Computed values

According to r2SCAN+rVV10//rev-vdW-DF2, the reaction RhH(PF3)3* → Rh(PF3)3* + H* on Rh(111) (remark: this method puts whole depositions too far uphill; a bond is so stretched that an adsorbate may be little more than its pieces; the slab's lower magnetic state isn't used) has a Δ<sub>r</sub>E for separately adsorbed species of -0.54 eV.
At the rev-vdW-DF2 level, AlF* and N(CH<sub>3</sub>)<sub>2</sub>* formation from Al(N(CH<sub>3</sub>)<sub>2</sub>)F* on the IrAl(110) surface terminated by aluminum and iridium (remark: this method puts whole depositions too far uphill) shows a Δ<sub>r</sub>E for separately adsorbed species of 0.47 eV.
At the rev-vdW-DF2 level, acac(ads) + N<sub>2</sub>H<sub>4</sub>(ads) → Hacac(ads) + NH<sub>2</sub>NH(ads) on Mo(111) (Hacac: acetylacetone (enol), acac: acetylacetonate) (remark: not checked against measurements) shows a Δ<sub>r</sub>E for separately adsorbed species of -0.06 eV.
According to RPBE//rev-vdW-DF2, the surface reaction Ta(N(CH<sub>3</sub>)<sub>2</sub>)4(ads) → Ta(N(CH<sub>3</sub>)<sub>2</sub>)3(ads) + N(CH<sub>3</sub>)<sub>2</sub>(ads) on TaSi<sub>2</sub>(10-12) with Si termination (remark: this method puts whole depositions too far uphill) has a Δ<sub>r</sub>E for separately adsorbed species of -1.79 eV.
According to optB88-vdW//rev-vdW-DF2, COH(ads) → OH(ads) + C(ads) on Cu(111) (remark: not checked against measurements) has a Δ<sub>r</sub>E for separately adsorbed species of 0.95 eV.
According to rev-vdW-DF2, the CHCCHC + O → CCHCC + OH reaction with all species adsorbed on Ir(211) (remark: not checked against measurements) has a Δ<sub>r</sub>E for separately adsorbed species of 0.42 eV.
At the HSE06-D3(BJ)//r2SCAN+rVV10 level, the reaction O-H* + Ru(EtCp)(NC4H4) → O-Ru(EtCp)* + pyrrole (Ru(EtCp)(NC4H4) = (ethylcyclopentadienyl)(pyrrolyl)ruthenium) at a full inhibitor layer of bis(dimethylamino)dimethylsilane (bound by SiMe2(NMe2)2 + H* → SiC4H12N* + C2H7N; 0.7 per nm²) on methylated a-SiO<sub>2</sub> representing SiOCH, with surface densities of 2.8 nm⁻² for Si-CH<sub>3</sub> and 1.4 nm⁻² for OH (simulation cell cross-section 1.45 nm²) (remark: not checked against measurements; one patch of a glass that a learned potential made; the slab may have a lower form) shows a reaction energy from the separated reactants to the adsorbed products of 0.57 eV and a ΔE<sub>rxn</sub> (separated reactants → separated products) of 1.30 eV.
At the rev-vdW-DF2 level, the reaction N2* → 2 N* on Mo/N-terminated β-Mo2N(001) (remark: not checked against measurements) shows a Δ<sub>r</sub>E for separately adsorbed species of -1.16 eV.
According to rev-vdW-DF2, ScCp2Cl dechlorination (ScCp2Cl* + Al(C<sub>2</sub>H<sub>5</sub>)<sub>2</sub>* → ScCp2* + Al(C<sub>2</sub>H<sub>5</sub>)<sub>2</sub>Cl*) over Al/Sc-terminated Al<sub>3</sub>Sc(111) (remark: this method puts whole depositions too far uphill) has a Δ<sub>r</sub>E for separately adsorbed species of 0.06 eV.
At the r2SCAN+rVV10 level, the reaction Si2H5* → SiH* + SiH4(g) (elimination from an adsorbed fragment; the group's SiH3 leaves with one of its own H atoms) at two bonded surface atoms (Ge-Si2H5 and Ge-H) on H/Ge(110) surface, H-covered everywhere but the reaction site (periodic surface cell, 1.36 nm²) (remark: not checked against measurements) shows an energy of reaction to the separated products of 1.99 eV, a reaction energy ΔE before by-product desorption, products adsorbed of 1.77 eV and a desorption energy of the volatile product of 0.22 eV.
According to rev-vdW-DF2, the reaction CH3C(CH2)CH2* → tmm* + H* on Ru/Si-terminated CsCl-type RuSi(110) (tmm: trimethylenemethane) (remark: not checked against measurements) has a Δ<sub>r</sub>E for separately adsorbed species of 0.44 eV.
At the r2SCAN+rVV10//rev-vdW-DF2 level, RuO<sub>3</sub>(a) → RuO<sub>2</sub>(a) + O(a) on the Ru(0001) surface with a preadsorbed oxygen density of 9.8 atoms/nm² (cell cross-section 1.02 nm^2) (remark: this method puts whole depositions too far uphill) shows a Δ<sub>r</sub>E for separately adsorbed species of -0.20 eV.
At the r2SCAN+rVV10//rev-vdW-DF2 level, the SiF<sub>4</sub>* → SiF<sub>3</sub>* + F* step on the Si-terminated RhSi(011) slab (MnP prototype, axes b < a < c) (remark: not checked against measurements) shows a Δ<sub>r</sub>E for separately adsorbed species of -1.10 eV.
According to rev-vdW-DF2//r2SCAN+rVV10, the reaction [C5H7O2]* + WCl5 → Cl* + [C5H7O2]WCl4* at a full inhibitor layer of acetylacetone (enol) (bound by Hacac → C5H7O2* + ½ H2; 2.7 per nm²) on bare W(110) (1.48 nm² cell) (remark: not checked against measurements) has a reaction energy from the separated reactants to the adsorbed products of -0.66 eV.
According to optB88-vdW//rev-vdW-DF2, CHOH(ads) → CH(ads) + OH(ads) on CoSi<sub>2</sub>(111) with Si termination (remark: not checked against measurements) has a Δ<sub>r</sub>E for separately adsorbed species of -0.39 eV.
At the rev-vdW-DF2 level, the reaction SiH3SiH2SiH2* → SiH3SiH2* + SiH2* on Si-terminated Mo5Si3(110) (remark: not checked against measurements; a bond is so stretched that an adsorbate may be little more than its pieces) shows a Δ<sub>r</sub>E for separately adsorbed species of -0.46 eV.
According to optB88-vdW//r2SCAN+rVV10, the reaction O-[C4H12NSi]* + HfCp(NMe2)3 → O-Hf(C5H5)(NMe2)2* + [C4H12NSi]NMe2 (HfCp(NMe2)3 = (cyclopentadienyl)tris(dimethylamido)hafnium) at a full inhibitor layer of bis(dimethylamino)dimethylsilane (bound by SiMe2(NMe2)2 + H* → SiC4H12N* + C2H7N; 1.7 per nm²) on amorphous HfO<sub>2</sub> with 6.7 OH per 100 Å² of surface (simulation cell cross-section 1.19 nm²) (remark: not checked against measurements; one patch of a glass that a learned potential made; other bonds change too) has a reaction energy from the separated reactants to the adsorbed products of -0.48 eV and a ΔE<sub>rxn</sub> (separated reactants → separated products) of -0.06 eV.
According to optB88-vdW//rev-vdW-DF2, the reaction NH3* → NH2* + H* on Si-terminated C49-TiSi2(021) (axes a < c < b) (remark: not checked against measurements) has a Δ<sub>r</sub>E for separately adsorbed species of -1.04 eV.
At the optB88-vdW//rev-vdW-DF2 level, AlH<sub>3</sub>F* → AlH<sub>2</sub>F* + H* on Al/Rh-terminated RhAl(110) (remark: this method puts whole depositions too far uphill) shows a Δ<sub>r</sub>E for separately adsorbed species of -0.17 eV.
According to optB88-vdW//rev-vdW-DF2, TaI<sub>5</sub>* + H* → TaI<sub>4</sub>* + HI* on Al-terminated Al<sub>3</sub>Ta(110) (remark: this method puts whole depositions too far uphill) has a Δ<sub>r</sub>E for separately adsorbed species of 0.11 eV.
At the RPBE//rev-vdW-DF2 level, C<sub>2</sub>H<sub>5</sub>(a) → CH<sub>3</sub>(a) + CH<sub>2</sub>(a), CoSi(100), Co/Si termination (remark: not checked against measurements) shows a Δ<sub>r</sub>E for separately adsorbed species of 0.32 eV.
At the HSE06-D3(BJ)//r2SCAN+rVV10 level, the etch step (*Si)SiCl3 → *SiCl + SiCl2(g) (SiCl2 leaving; once the site has reacted with 2 HCl) on silicon (100)-(2×1) with a single chlorine on each dimer atom (1.18 nm^2 surface supercell) (remark: not checked against measurements; includes the strain of a crowded layer) shows an E<sub>rxn</sub> to the adsorbed product state of 0.98 eV.
According to RPBE//rev-vdW-DF2, the reaction AlBr3* → AlBr2* + Br* on Al-terminated Al3Ti(110) (remark: this method puts whole depositions too far uphill) has a Δ<sub>r</sub>E for separately adsorbed species of -0.01 eV.
At the RPBE//rev-vdW-DF2 level, the reaction cyclo[CH2CH2CH2CH2CH2CH]* → cyclo[CH2CH2CH2CH2CHCH]* + H* on Si-terminated tetragonal MoSi2(112) (remark: not checked against measurements) shows a Δ<sub>r</sub>E for separately adsorbed species of 0.36 eV.
According to HSE06-D3(BJ)//r2SCAN+rVV10, the reaction Al(CH3)3(g) → Al(CH3)2* + CH3* (dissociative adsorption; Al(CH3)2 goes to the N atom and CH3 to the Ga atom) at two bonded surface atoms (bare Ga and bare N) on clean GaN(10-10) (1.32 nm² cell) (remark: not checked against measurements) has an E(product) − E(separated reactants) of -3.05 eV.
At the r2SCAN+rVV10 level, the reaction Si-C + HF → Si-F + H-C of one molecule with one Si-C bond in organosilicate glass (SiCOH) with 25% of its bridges as Si-CH<sub>2</sub>-Si (Si<sub>32</sub>C<sub>16</sub>O<sub>48</sub>H<sub>32</sub> model) (site selected as typical, Si–C distance 1.85 Å, first shell of 2 O and 2 C for the attacked Si, 2 H and 2 Si for the leaving C, Si–C–neighbor angles 105°, 109°, 118°) (remark: this method missed its lab check on reaction energies; the glass is a bond-switching model) shows an energy of reaction from the separated gas molecule and glass, negative when energetically favored of -0.76 eV.
At the r2SCAN+rVV10//rev-vdW-DF2 level, NbF<sub>2</sub>* + H* → NbF* + HF* on Si-terminated NbSi<sub>2</sub>(10-12) (remark: this method puts whole depositions too far uphill; the surface itself rearranges) shows a Δ<sub>r</sub>E for separately adsorbed species of 1.42 eV.
At the optB88-vdW//rev-vdW-DF2 level, CH<sub>2</sub>C* → CH<sub>2</sub>* + C* on Al/Co-terminated CoAl(110) (remark: not checked against measurements) shows a Δ<sub>r</sub>E for separately adsorbed species of 0.81 eV.
At the r2SCAN on r2SCAN+rVV10 geometries level, the reaction In-O + H2O → In-OH + H-O of one molecule with one In-O bond in amorphous In2O3 (at one 2.19 Å bond picked as typical, with the attacked In bonded to 6 O, and the leaving O to 4 In at angles of 98°, 106° and 108° to the bond) (remark: the same calculation in r2SCAN+rVV10 missed its lab check on reaction energies; a learned potential made the glass; other bonds change too; the search is unsure in glasses with a metal; the molecule falls apart with no barrier; the attacked bond doesn't fully break; counted from a lower form of the glass) shows an energy of reaction from the separated gas molecule and glass, negative when energetically favored of 1.01 eV.
At the r2SCAN+rVV10 level, the reaction hexyne → C6H9* + H* (by C-H scission; hexyne = 3-hexyne) on model native oxide of Mo: a-MoO<sub>3</sub>, 4.1 OH nm⁻² (simulation cell cross-section 1.46 nm²) (remark: not checked against measurements; one patch of a glass that a learned potential made) shows a reaction energy from the separated reactants to the adsorbed products of -0.97 eV.
At the optB88-vdW//rev-vdW-DF2 level, CHNH<sub>2</sub>(ads) → CHNH(ads) + H(ads) on the Ni(111) surface (remark: not checked against measurements) shows a Δ<sub>r</sub>E for separately adsorbed species of -0.33 eV.
According to rev-vdW-DF2, the reaction Ti(HI)NI3* → TiNI3* + HI* on N/Ti-terminated TiN(100) (remark: this method puts whole depositions too far uphill) has a Δ<sub>r</sub>E for separately adsorbed species of -0.12 eV.